Simulation summary

* reaction Ru(C2H5)Cp(CO)* → RuCp(CO)* + C2H5* on Ru(10-15): r2SCAN+rVV10//rev-vdW-DF2 (remark: the same calculation in rev-vdW-DF2 missed its lab check; the barrier may be far too high, as the path may not begin at the reactant's lowest pose) activation energy (E_a) relative to the adsorbed reactant state 0.75 eV
* RhSi in Pnma, interstitial H, another low site, H next to 2 Rh and 2 Si, 1.55 Å from the nearest ideal Rh site: DFT (r2SCAN) d_min(H-Rh) 1.69 angstrom, d_min(H-Si) 1.84 angstrom
* Ti5Si3 (pentatitanium trisilicide) in P63/mcm, No. 193, interstitial O atom, energetically preferred site, O with 6 neighboring Ti: DFT (r2SCAN) smallest ħω of the three localized O modes in a rigid host lattice 43 meV, ħω_2 of O in the frozen host (ω_1 ≤ ω_2 ≤ ω_3) 46 meV, energy of the highest of the three local vibrational modes of O in a frozen host lattice 46 meV
* O interstitial in amorphous In-Ga-Zn-O (In:Ga:Zn = 4:1:1), at a site where it rests at charge 0 as a peroxide ion, with O bonded to Zn at 2.08 Å, In at 2.16 Å, and O bonded to In at 2.18 Å, In at 2.31 Å, Zn at 2.36 Å: DFT (r2SCAN) (remark: a learned potential made the glass; not checked against measurements, and a related check on crystals missed; the RPA puts such levels lower in energy; one site in one model) E_CBM - E(0/2−) 0.38 eV
* PH3 adsorbed on bare bixbyite-structured In2O3(111), not dissociated, surface concentration 0.56E14 cm-2: r2SCAN+rVV10 (remark: electrons probably enter the slab's conduction band, so it's sensitive to the cell and method; a lower structure may have been missed; a bond of the surface opens) net atoms-in-molecules (Bader) charge on the adsorbate 1.53 e, VL shift upon adsorption -1.20 eV
* amorphous Si3N4 with 4.3 NH2 and 4.3 NH per nm², MoO2Cl2 adsorbed on a full inhibitor layer of 2,2,6,6-tetramethyl-3,5-heptanedione (enol) (bound by Hthd + NH2* → C11H19O2* + NH3; 1.7 per nm²), 1.16 nm² cell: r2SCAN+rVV10 (remark: not checked against measurements; one patch of a glass that a learned potential made; the slab has a lower form) molecular adsorption energy (negative if bound) -0.40 eV
* rutile SnO2 in P42/mnm, N on O's site, neutral, 1 unpaired electron: DFT (PBEsol) nearest-neighbor N–Sn distance 2.09 angstrom, bond-stretching force constant k between N and its nearest Sn neighbor 9.9 eV/Å², distance from N to each of its 2nd to 3rd closest Sn neighbors 2.11 angstrom, N–Sn stretching force constant for the 2nd to 3rd nearest Sn atoms 9.1 eV/Å², nearest-neighbor N–O distance 2.67 angstrom, bond-stretching force constant k between N and its nearest O neighbor 4.1 eV/Å²
* native copper oxide modeled as Cu2O(100) with 5.6 bridging OH nm⁻², reaction O-H* + Ru(tmm)(CO)3 → O-Ru(CO)3(tmm·H)* (Ru(tmm)(CO)3 = tricarbonyl(trimethylenemethane)ruthenium) at a full inhibitor layer of 3-hexyne (bound by hexyne + H* → C6H11*; 2.8 per nm²), 1.43 nm² supercell, gas pressure 10 Pa: transition-state theory on r2SCAN+rVV10 (remark: not checked against measurements; the product can fall back, so it assumes a further step that takes 1 s; with estimated vibrations) log10(net TOF / s⁻¹) at 150 °C, without competing reactions -28.8, log10(net TOF / s⁻¹) at 250 °C, without competing reactions -26.0, log10(net TOF / s⁻¹) at 350 °C, without competing reactions -24.0
* AlN(10-10), outermost Al atoms each bonded to one NH2, outermost N atoms each bonded to one H, reaction N-AlMe2* + H → N-AlMe* + CH4 (ligand's removal by a hydrogen atom; following N-H* + AlMe3 → N-AlMe2* + CH4; the grafted Al is bonded to one N and one NH2 of the surface), slab model with a 0.93 nm² lateral cell: transition-state theory on rev-vdW-DF2//r2SCAN+rVV10 (remark: not checked against measurements) log10 of the surface reaction rate constant in s⁻¹, starting from the adsorbed state, at 300 °C 6.4, log10 of the surface reaction rate constant in s⁻¹, starting from the adsorbed state, at 400 °C 7.4
* bare C54-phase TiSi2(001), N atom (bonded to H and 2 Si) of intact adsorbed SiMe3(NHSiMe3), at a coverage of 0.64/nm²: r2SCAN+rVV10 (remark: the thin slab distorts; the surface is metastable, as it has a lower form; a bond of the surface opens) N–H bond length 1.02 angstrom, N–Si bond length 1.73 angstrom, height h above the top non-H atom of the adsorbate-free slab 4.2 angstrom
* bare α-quartz SiO2(0001), closed by siloxane bridges, reaction SiMe3(NMe2) → SiMe3* + NMe2* (dissociative adsorption), 1.44 nm² cell: rev-vdW-DF2//r2SCAN+rVV10 (remark: not checked against measurements) energy of adsorption before reaction, with negative values for bound states -0.45 eV
* gas-phase dissociative ionization e⁻ + iPrNH2 → CH3CH(CH2)NH2⁺ (rearranged) + H + 2 e⁻, parent molecule: isopropylamine: B2GP-PLYP-D3(BJ)//ωB97X-D3(BJ) (remark: this method's mean absolute error is over its lab check's limit) 0 K thermochemical threshold energy 8.96 eV
* *CH2CHO → *CHCHO + *H over Cu(111): harmonic transition-state theory on optB88-vdW//rev-vdW-DF2 (remark: the same calculation in rev-vdW-DF2 missed its lab check on barriers) log₁₀ of the forward rate constant k_f (s⁻¹) at 200 °C 1.6, log₁₀ of the forward rate constant k_f (s⁻¹) at 300 °C 3.6, log₁₀ of the forward rate constant k_f (s⁻¹) at 400 °C 5.0, log10 of the reverse reaction rate per site in s⁻¹ at unit coverages and 300 °C 6.6
* Be–Hg pair (neutral atoms, isolated), lowest-energy spin-unrestricted solution found: scalar-relativistic r2SCAN ⟨S**2⟩ at r = 1 Å 2.01, ⟨S**2⟩ at r = 1.1 Å 2.01, ⟨S**2⟩ at r = 1.2 Å 2.01, ⟨S**2⟩ at r = 1.3 Å 2.01, ⟨S**2⟩ at r = 1.4 Å 2.01, ⟨S**2⟩ at r = 1.5 Å 2.01
* SrPd2P2 (strontium palladium phosphide) in I4/mmm, No. 139, r2SCAN-optimized geometry: r2SCAN + spin-orbit coupling Fermi velocity averaged over the Fermi surface 6.80 ×10⁵ m/s
* the gas-phase reaction NBr3 → NBr2 + Br: ωB97M(2)//PBE0-D3(BJ) (remark: not checked against measurements) bond dissociation enthalpy, ΔH_298 119.7 kJ mol⁻¹
* O/TiN(111) (1 ML in bulk-continuation N sites, 1/3 of the O present as OH), O atom (in OH; bonded to H, and to Ti of the surface; one of 2 alike) of reacted H2O2 (split into 2 × OH (on Ti)), at a coverage of 1.08/nm²: PBEsol ΔSCF on r2SCAN+rVV10 geometries (remark: its lab check passed, but had no case like this; an idealized termination; other products may be lower) binding energy E_b of the oxygen 1s level with respect to the Fermi energy after calibration to one experimental line 531.74 eV
* Si-terminated TaSi2(10-12) surface with one Si atom at 0.4 Å depth replaced by Br, bromine relaxes away from the ideal site: BEEF-vdW on rescaled rev-vdW-DF2 geometries (remark: the same calculation in rev-vdW-DF2 missed its lab check on pure metals) substitution energy ΔE_sub (Br source: HBr gas minus 0.5 H2, Si sink: solid Si) -1.06 eV, energy of segregation from the corresponding site 4.2 Å deep to this site (negative if favorable) -4.83 eV
* gas-phase dissociation TiCpMe2⁻ → TiMe2⁻ + Cp: ωB97M-V//ωB97X-D3(BJ) (remark: not checked against measurements; spin-contaminated) energy change on dissociation at 0 K 4.21 eV
* single Ba impurity in carbon-doped silicon oxide (SiCOH) with 25% CH2 bridging, q = +2, mean over supercells: DFT (r2SCAN) (remark: not checked against measurements; the glass is a bond-switching model) ΔE‡ for 10 Å migration from the lowest-energy site 1.59 eV
* lone bismuth adatom on bare cubic-phase TaN(100) with a distorted structure, unreacted adsorbed state: RPBE (remark: the same calculation in r2SCAN+rVV10 missed its lab check; a soft, vacancy-free slab, unlike the real crystal) single-atom adsorption strength relative to the gas-phase atom (higher = more strongly bound) 2.07 eV
* hydrogenated a-SiCN containing 21 atom % H (Si46N32C26H28 supercell), reaction Si-H + NH3 → Si-NH2 + H2 of one molecule with one Si-H bond, at one 1.49 Å bond picked for a low product, with the attacked Si bonded to 1 H, 2 N and 1 C, and the leaving H to 1 Si: rev-vdW-DF2 on r2SCAN+rVV10 geometries (remark: the same calculation in r2SCAN+rVV10 missed its lab check on reaction energies; the glass is a bond-switching model; this glass's gap and easiest reactions may be those of defects) ΔE_rxn (vs. free molecule + empty glass, by-product removed to the gas phase, negative = favourable) -0.77 eV
* V_O with added H near the a-Al2O3/a-InGa3Zn2O8 interface, 2.0 Å deep in a-Al2O3, measured from interface 1: hybrid DFT (HSE06) (remark: one site in one model; shallow levels aren't counted; the passivant doesn't stay bonded at the defect; includes a wider rearrangement of the stack) stable charge state q for any E_F in the a-InGa3Zn2O8 gap 3 e
* amorphous multicomponent oxide with In, Ga and Zn cations in a mole ratio of 3:1:2, In atom (bonded to 6 O; 3.71 Å from the defect) at interstitial H (charge -1; as a hydroxyl; nearest metals Ga at 2.3 Å, In at 2.7 Å, In at 2.7 Å, Zn at 3.1 Å and In at 3.2 Å): DFT (r2SCAN) (remark: not checked against measurements; a learned potential made the glass; metals trap two of the electrons, and in HSE06 such forms are almost never as stable as charge +1; includes a lasting rearrangement of the glass; without the cell's charged background, about 0.2 eV higher per unit of positive charge; with the core hole its sign may differ) ΔE_B(In 1s, initial state) with respect to the pristine-film In average -0.73 eV, change in the atom's initial-state In 1s binding energy on introducing the defect -0.07 eV
* neutral Si–Ge bond hydrolysis in SiH3–GeH3 (SiGe cluster model) in water, model with 3 extra explicit waters, reacting directly in pure water without forming an adduct: ωB97M-V/C-PCM//B3LYP-D4 (remark: this method missed its lab check; the change with temperature is unreliable; ωB97M-V's barriers for Ge and SiGe are far above those from measured etch rates) decadic logarithm of the Eyring–Polanyi rate per bond in s⁻¹ at 80 °C in neat water -5.6, decadic logarithm of the Eyring–Polanyi rate per bond in s⁻¹ at 160 °C in neat water -3.6
* LaCu2Sn2 in P4/nmm, r2SCAN structure: DFT (PBEsol) ρλ along the a axis at constant λ 15.1 ×10⁻¹⁶ Ω m², ρλ along the c axis at constant λ 24.3 ×10⁻¹⁶ Ω m², ρλ product (constant mean free path, from the direction-averaged conductivity) 17.3 ×10⁻¹⁶ Ω m²
* amorphous InGaZnO4 of low density (5.24 g/cm³), Zn atom (bonded to 3 O; to 4 O without the defect; 2.61 Å from the defect) at an O vacancy (charge 0; the missing O was bonded to 1 Ga and 3 Zn; nearest metals Ga at 1.6 Å, Zn at 1.7 Å, Zn at 2.5 Å, Zn at 2.6 Å and Zn at 3.7 Å): DFT (r2SCAN) (remark: such values missed their lab check; a learned potential made the glass) ⁶⁷Zn quadrupole coupling constant (C_Q) -47.0 MHz, quadrupolar asymmetry parameter η_Q 0.71
* *HCHO → *CH2 + *O over Ir(211): harmonic transition-state theory on r2SCAN+rVV10//rev-vdW-DF2 (remark: the same calculation in rev-vdW-DF2 missed its lab check on barriers) log₁₀ of the forward rate constant k_f (s⁻¹) at 200 °C 2.7, log₁₀ of the forward rate constant k_f (s⁻¹) at 300 °C 4.6, log₁₀ of the forward rate constant k_f (s⁻¹) at 400 °C 5.9, log10 of the reverse reaction rate per site in s⁻¹ at unit coverages and 300 °C -2.5, log10 of the reactive uptake coefficient per gas-surface collision at T = 300 °C 0.0
* Li–As pair (neutral atoms, isolated), lowest electronic state found, interaction energy divided by the bare nuclear Coulomb repulsion: scalar-relativistic r2SCAN (remark: not checked against measurements) screening function χ at an internuclear separation of 0.35 Å 0.141, screening function χ at an internuclear separation of 0.4 Å 0.118, screening function χ at an internuclear separation of 0.45 Å 0.0989, screening function χ at an internuclear separation of 0.5 Å 0.0830, screening function χ at an internuclear separation of 0.6 Å 0.0575, screening function χ at an internuclear separation of 0.7 Å 0.0397
* breakdown of CCHCHCO already adsorbed on rhodium (211) into CHCHC* and CO*: rev-vdW-DF2 (remark: not checked against measurements) energy of reaction with all species adsorbed separately -1.01 eV
* the gas-phase dissociative ionization e⁻ + TiCp(OMe)3 → TiCp(OMe)2 + OCH3⁺ (rearranged) + 2 e⁻: B2GP-PLYP-D3(BJ)//ωB97X-D3(BJ) (remark: not checked against measurements) 0 K thermochemical threshold energy 10.93 eV
* wurtzite Al0.67Sc0.33N co-doped with Ca on 2.08% of cation sites and O on 2.08% of anion sites, cell relaxed to zero stress, single Al31Sc16CaN47O SQS, all units switched together via the layered hexagonal phase: r2SCAN+rVV10 mean anion–cation relative displacement 1.033 angstrom, mean effective charge of an anion over its switching displacement -3.00 e